{"compound": "HfTaTi2Se8", "space_group": "Cm, #8", "method": "r2SCAN+D3(BJ)", "formation enthalpy [eV per atom]": -1.3}